Crystal & Space group & Theory & Remark & Net moment [μB per atom] \\
\hline
LaBe2N2 & I4/mcm & r2SCAN+rVV10 & - & 0.0 \\
Ti2N & Fd-3m & r²SCAN & - & 0.0 \\
TiScB$_{4}$ & P6/mmm & r²SCAN & - & 0.0 \\
ZnMoO4 & P2/c & r²SCAN & - & 0.0 \\
SrNa$_{2}$S$_{2}$ & P$\bar{3}$m1 & HSE & - & 0.0 \\
In$_{2}$Cu$_{2}$Te$_{3}$I$_{2}$ & C2 & r2SCAN+rVV10 & - & 0.0 \\
La$_{3}$Li$_{2}$Se$_{4}$ & R$\bar{3}$m & r2SCAN+rVV10 & - & 0.0 \\
NbTa$_{2}$Ti$_{4}$Al$_{3}$O$_{20}$ & Cm & r²SCAN & - & 0.0 \\
MgLi$_{2}$S$_{2}$ & P$\bar{3}$m1 & HSE & - & 0.0 \\
Zn$_{7}$HgCs$_{28}$P$_{14}$ & R3 & HSE & - & 0.0 \\
In$_{5}$Cs$_{3}$F$_{12}$ & Im$\bar{3}$m & r2SCAN+rVV10 & - & 0.0 \\
CuCdBe₂AlTe₅ & #1 & r2SCAN+rVV10 & - & 0.0 \\
C14 Be$_{2}$Mo & P6$_{3}$/mmc & GGA-PBEsol & - & 0.0 \\
Ir$_{2}$Te$_{3}$ & Pbcn & r²SCAN & - & 0.0 \\
MoHg$_{4}$O$_{5}$ & P2/c & r2SCAN+rVV10 & - & 0.0 \\
W$_{3}$Ni$_{2}$Cs$_{2}$O$_{12}$ & P2$_{1}$3 & r²SCAN & the magnetic order is undecided & 0.0 \\
PbInCa$_{2}$ & Fm$\bar{3}$m & r²SCAN & - & 0.0 \\
Ta$_{2}$CN & P$\bar{6}$m2 & r²SCAN & - & 0.0 \\
NbTi$_{3}$Zr$_{2}$CsO$_{13}$ & P$\bar{1}$ & r2SCANh & - & 0.0 \\
PrK$_{2}$SbS$_{4}$ & C2 & r²SCAN & 4f moments left out & 0.0 \\
MgMoF6 & R-3 & r2SCAN+U+rVV10 & the magnetic order is undecided & 0.2 \\
VLiS$_{2}$ & P31m & r²SCAN & the magnetic order is undecided & 0.5 \\
Ge$_{2}$As$_{2}$S$_{7}$ & P$\bar{1}$ & r²SCAN & - & 0.0 \\
GaS & R3m & HSE06+D3 & - & 0.0 \\